{"compound": "W2S3Se", "space_group": "Cm", "system": "two-dimensional structure, layer number N = 1", "method": "GGA-PBEsol", "remark": "doubtful", "CBM depth below vacuum [eV]": 3.69}
{"compound": "(110)-oriented chalcopyrite ZnSiP2 surface", "system": "film thickness 13.4 Å", "measured": "bulk ZnSiP2 (chalcopyrite, I-42d): smallest direct gap 2.98 eV (A transition, pseudodirect material)", "method": "GGA-PBE", "theoretical Eg (direct) [eV]": 1.056}
{"compound": "NbWS3Se", "space_group": "C2/m", "system": "two-dimensional structure, 2 ML", "method": "PBE+D3(BJ)", "mean nearest-neighbour distance [Å]": 2.445, "thickness t measured between outermost atomic centres [Å]": 9.369, "average interlayer distance d [Å]": 6.211}
{"compound": "ScNi2Si2", "space_group": "I4/mmm", "method": "DFT-LDA", "DOS near EF (about ±0.4 eV) [states/eV per atom]": 0.641}
{"compound": "(001)-oriented LaNbO4 surface", "space_group": "I4_1/a", "system": "film thickness 8.8 Å", "method": "TPSS", "VBM depth below vacuum [eV]": 6.90}
{"compound": "Hf3ZrC3N", "space_group": "Pmmm", "system": "neutral Va_{C} defect (next to 6 Hf), 32-atom supercell, referenced to the pure elements", "method": "GGA-PBE", "formation enthalpy [eV]": 1.80}
{"compound": "karrooite (MgTi2O5)", "system": "(001) face, film thickness 10.1 Å", "method": "RPBE", "CBM depth below vacuum [eV]": 3.94}
{"compound": "Hg2SiO4", "space_group": "Fddd", "system": "two-dimensional structure, 2 ML", "method": "PBE+D3", "CBM depth below vacuum [eV]": 3.96}